scalar-relativistic Hartree-Fock predicts that an isolated pair of neutral P and Bi atoms (lowest electronic state found, relative to the separate atoms) (remark: not checked against measurements) has an interaction energy (0.7 Å apart) of 636.4 eV, an interaction energy (0.8 Å apart) of 390.8 eV and an interaction energy (0.9 Å apart) of 245.3 eV. transition-state theory on r2SCAN+rVV10 predicts that the reaction [C5H7O2]* + Hf(NMe2)4 → NMe2* + [C5H7O2]Hf(NMe2)3* (Hf(NMe2)4 = tetrakis(dimethylamido)hafnium) at a full inhibitor layer of acetylacetone (enol) (bound by Hacac → C5H7O2* + ½ H2; 3.4 per nm²), less one molecule per cell, on clean TiN(100) surface (1.78 nm² cell, gas at 10 Pa) (remark: not checked against measurements; with estimated vibrations) has a Arrhenius activation energy of the reaction from the adsorbed state (250 °C) of 1.31 eV, a log10 of the prefactor of the reaction from the adsorbed state in s⁻¹ (250 °C) of 7.8, a log10 of the rate constant of the reaction from the adsorbed state in s⁻¹ (250 °C) of -4.8 and a log10 of the forward rate per site in s⁻¹, ignoring the reverse reaction (250 °C) of -13.2. DFT (r2SCAN) predicts that trigonal Pd<sub>2</sub>Al<sub>3</sub> (space group P-3m1) (D513 structure, in tension along [0001], other stresses relaxed) has a true tensile stress (at 15% tensile strain) of 16.7 GPa, a true tensile stress (at 17.5% tensile strain) of 16.9 GPa, a true tensile stress (at 20% tensile strain) of 16.8 GPa and a true tensile stress (at 22.5% tensile strain) of 15.7 GPa. unimolecular rate theory on ωB97M(2)//PBE0-D3(BJ) gives gaseous CH3CCH (10 Pa in 100 Pa of N2) (remark: the same calculation in ωB97M-V missed its lab check on main-group rates; faster routes may be missing) a log10 of an upper bound on the total one-step unimolecular decomposition rate in s⁻¹ (100 °C) of -37.2, a log10 of an upper bound on the total one-step unimolecular decomposition rate in s⁻¹ (200 °C) of -25.9, a log10 of an upper bound on the total one-step unimolecular decomposition rate in s⁻¹ (300 °C) of -18.6 and a log10 of an upper bound on the total one-step unimolecular decomposition rate in s⁻¹ (400 °C) of -13.6. r2SCAN+rVV10 gives GaMe3 adsorbed on hydroxylated monoclinic ZrO2(-111), with 4.5 bridging OH per nm² (coverage 0.75 per nm², intact) (remark: a bond of the surface opens) a shortest bond from adsorbate Ga to surface O of 2.04 Å and a largest change in Ga-C bond length on adsorption of 0.036 Å. rev-vdW-DF2 predicts that Cl atom transfer from adsorbed SiClOCH(CH<sub>3</sub>)<sub>2</sub> to the Si-terminated C54-TiSi<sub>2</sub>(111) surface, leaving SiOCH(CH<sub>3</sub>)<sub>2</sub>* has a Si-Cl distance in the transition state (breaking bond) of 2.57 Å, a magnitude of the transition state's imaginary frequency (rigid slab) of 32 cm-1, a net Bader charge on the adsorbate in the transition state of -0.52 e and a zero-point correction to the forward barrier of -0.02 eV. DFT (PBEsol) predicts that P42/nmc tetragonal Hf<sub>0.5</sub>Zr<sub>0.5</sub>O<sub>2</sub>, Ga on 6.25% of cation sites, compensating O vacancies on 1.56% of O sites (clamped to the polar phase's (001) plane at -2% biaxial strain, in its own lowest orientation, one quasi-random Hf15Zr15Ga2O63 cell) (remark: the same calculation in r2SCAN+rVV10 missed its lab check; the tetragonal cell is distorted, and is tetragonal only on average) has a mean static permittivity (at fixed strain) of 34.3, a static permittivity normal to the film (at fixed strain, with its fourfold axis along the film's normal) of 20.2, a lowest principal static permittivity (at fixed strain) of 20.1, a middle principal static permittivity (at fixed strain) of 35.8 and a highest principal static permittivity (at fixed strain) of 47.1. HSE06-D3//r2SCAN+rVV10 predicts that SiH<sub>4</sub> adsorbate on 4H-SiC(0001) with a complete Si–OH termination layer (coverage 1.02 per nm², intact) (remark: not checked against measurements; an idealized termination) has an adsorption energy (negative if bound) of -0.24 eV. r2SCAN+rVV10 predicts that the reaction SiH3* → SiH* + H2(g) (elimination from an adsorbed fragment; the group's H leaves with one of its own H atoms) at two bonded surface atoms (Si-SiH3 and Si-H) on otherwise H-covered Si(110) (1.25 nm² cell) (remark: the saddle covers only part of the step) has a H-H distance at the transition state (a bond that the reaction forms) of 1.08 Å, a Si-H distance at the transition state (a bond that the reaction breaks, shorter of two) of 1.55 Å, a Si-H distance at the transition state (a bond that the reaction breaks, longer of two) of 1.65 Å and a lower bound on the transition state's imaginary frequency of 901 cm-1. transition-state theory on optB88-vdW//r2SCAN+rVV10 (no better than guessing on published processes) gives the initial uptake of tetrakis(tert-butoxo)hafnium with no inhibitor on pair of bare Ru(0001) and, as its reference, amorphous HfO<sub>2</sub> with 6.7 OH/nm² (precursor at 10 Pa) (remark: r2SCAN+rVV10 missed its lab check on sticking probabilities; first steps on ideal surfaces, not a film's selectivity; one patch of a glass that a learned potential made; this approach missed its lab check on selectivity; uptake on Ru(0001) may be too high) a log10 of the uptake rate on Ru(0001) over that on HfO2 (150 °C) of 0.0, a log10 of the uptake rate on Ru(0001) over that on HfO2 (250 °C) of 0.0 and a log10 of the uptake rate on Ru(0001) over that on HfO2 (350 °C) of 0.0. scalar-relativistic MP2 predicts that a two-atom system of uncharged O and Sr in free space (lowest electronic state found, relative to the separate atoms) (remark: not checked against measurements) has an interaction energy (0.15 Å apart) of 10077.1 eV, an interaction energy (0.2 Å apart) of 5885.1 eV, an interaction energy (0.25 Å apart) of 3779.3 eV, an interaction energy (0.3 Å apart) of 2495.5 eV, an interaction energy (0.35 Å apart) of 1700.9 eV and an interaction energy (0.4 Å apart) of 1196.9 eV. r2SCAN+rVV10 predicts that a wurtzite AlN (0001) slab model (space group P63mc, 4 cation layers, no substrate) (bare, faces named by its polarization as cut) (remark: not checked against measurements; the film left that phase as it relaxed, and what it became depends on the search; the k-mesh can miss a band edge) has an ionisation energy (polarization's positive face) of 5.77 eV, an ionisation energy (polarization's negative face) of 5.79 eV, an electron affinity (polarization's positive face) of 1.25 eV, an electron affinity (polarization's negative face) of 1.26 eV and a theoretical band gap (counting any surface states) of 4.5 eV.